Calculated properties

crystal; symmetry; functional; calculated VBM–CBM gap [eV]
BiPdCl6; C2/m; hybrid DFT (HSE06); 1.15
PuInNa₂I₆; R3; hybrid DFT (HSE06); 2.06
HfV(PO4)3; R3c; hybrid DFT (HSE06); 2.63
K₂GeSe₂S; P-1; r²SCAN+rVV10; 2.32